Task: estimate the PET-OMAD-S (machine-learned potential) result for intermetallic V7W2Mo2 (space group #12).
Answer: bulk modulus B_0 205 GPa

Task: estimate the MACE-MPA-0 (machine-learned potential) result for Zn4Mg2Se2S3Te (space group #8).
Answer: bulk modulus B_0 52 GPa

Q: What does SevenNet-l3i5 (machine-learned potential) give for RbLi2AcBi2 (space group C2/m)?
A: The bulk modulus B_0 is 14 GPa.

Task: estimate the PBEsol result for CoPt2Ni (space group R-3m).
Answer: bulk modulus B_0 254 GPa

Q: What does rVV10 give for NbMoSe4 (space group Pmma)?
A: The bulk modulus B_0 is 47 GPa.

Task: estimate the r2SCAN result for MgCdS2 (space group P-4m2).
Answer: bulk modulus B_0 60 GPa

Q: What does PBEsol give for SrScCuTe3 (space group P21/m)?
A: The bulk modulus B_0 is 42 GPa.

Task: estimate the PBEsol result for Y3PTe2 (space group #164).
Answer: bulk modulus B_0 74 GPa